Computed values

r2SCAN+rVV10 predicts that trigonal PtS2O6F2 [P-3] has a formation energy per atom of -1.18 eV atom⁻¹.